DFT results

With DFT (r2SCAN), we obtain for W2Mo2CrN5 (#156) (uniaxially strained by +1.5% along [0001], zero transverse strain) a theoretical energy band gap of 0.0 eV.

Calculations on Cd3Be2S5 (#44) with DD-r2SCANH yield a theoretical smallest direct gap of 3.336 eV.

With PBE0, we obtain for Y3In3Se2S4 (#1) a theoretical energy band gap of 1.9 eV.

Calculations on Mg7Sn (Fm-3m) with SOGGA11 yield a V/N of 24 A^3/atom.

With GFN1-xTB (tight binding), we obtain for Ti3HfCN3 (#123) a C44 of 91.36 GPa, a ν_VRH of 0.277, a longitudinal sound velocity v_l (polycrystalline) of 6.864 km/s, a speed of sound (shear waves, polycrystal) of 3.812 km/s and an elastic Debye temperature θ_D of 592.1 K.

With SevenNet-l3i5 (machine-learned potential), we obtain for Sc3Hf2TaRu6 (#65) (remark: without LO-TO splitting) an ω_max(Γ) of 278 1/cm.

With DFT (r2SCAN), we obtain for NaScS2 (#194) a V/N of 20 A^3/atom.

With DFT-PBEsol, we obtain for InGa4P3Bi2 (#160) a DOS within ~0.2 eV of E_F of 0.114 states/eV per atom.

Calculations on HfSnMnN (#63) with rVV10 (remark: without LO-TO splitting) yield an ω_max(Γ) of 510 1/cm.

Calculations on Y2Cr2Si3 (#12) with DFT-PBEsol yield a DOS within ~0.2 eV of E_F of 0.717 states/eV per atom.

Calculations on Mo6C5 (#12) with DFT-PBEsol yield a D_calc of 8.691 g/cc, a mean nearest-neighbour distance of 2.074 angstrom, a lattice parameter a of 5.304 angstrom, a unit-cell parameter b of 9.221 angstrom, a c lattice constant of 5.274 angstrom and a conventional unit cell angle β of 109.7 °.

With optPBE-vdW, we obtain for Hf2MnAu9 (#123) a heat of formation of -0.2 eV per atom.